First-principles data

a (010)-oriented Cu7Zn2Ga2 surface (Imm2, no. 44) (thickness t = 16.2 Å) was studied in DFT (PBEsol), where its surface energy σ equals 1.41 J/m². Within r2SCAN+D3(BJ)-ATM, a (10-11)-oriented Rh3Al4 surface (R-3m, no. 166) (thickness t = 10.7 Å) is found to have a surface energy σ of 2.19 J/m². a (11-20)-oriented Be2HgZnTe4 surface (P3m1, no. 156) (thickness t = 6.3 Å) was studied in PET-MAD-S 1.6 (machine-learned potential), where its surface energy σ equals 0.23 J/m². The (010) surface of Sc6GeTe5 (C2/m) (12.2 Å film) was studied in PET-MAD-S 1.6 (machine-learned potential), where its surface energy σ equals 0.65 J/m². a (110)-oriented TiNbWAl surface (P4mm, no. 99) (thickness t = 6.9 Å) was studied in PET-OMat-S (machine-learned potential), where its surface energy σ equals 2.22 J/m². Within PET-OMat-S (machine-learned potential), a (10-10)-oriented MgAu2AgAl2 surface (P-3m1, no. 164) (thickness t = 3.9 Å) is found to have a surface energy σ of 1.04 J/m². a (11-20)-oriented BaCdOS surface (P63mc, no. 186) (thickness t = 10.4 Å) was studied in r2SCAN+D3(BJ) (remark: doubtful: it includes the strain energy of another functional's geometry), where its surface energy σ equals 0.70 J/m². Within PET-OMat-S (machine-learned potential), a (100)-oriented Mg4ZnSe5 surface (I-4m2, no. 119) (thickness t = 6.2 Å) is found to have a surface energy σ of 0.44 J/m². Within r2SCAN+D3(BJ)-ATM+SOC, a (101)-oriented Sr4Ag surface (I4/m, no. 87) (thickness t = 11.2 Å) (remark: doubtful: it includes the strain energy of another functional's geometry) is found to have a surface energy σ of 0.55 J/m². Within DFT-LDA, a (010)-oriented Pd3Au2Al surface (Cmmm, no. 65) (thickness t = 12.4 Å) (remark: doubtful: it includes the strain energy of another functional's geometry) is found to have a surface energy σ of 2.01 J/m². The (010) surface of Ba2CaIn2Sb4 (C2/m) (10.2 Å film) was studied in N12 (remark: doubtful: it includes the strain energy of another functional's geometry), where its surface energy σ equals 0.50 J/m². Within DFT (PBEsol), the (11-20) surface of Ru3Ir3Co (R3m) (6.7 Å film) is found to have a surface energy σ of 3.28 J/m².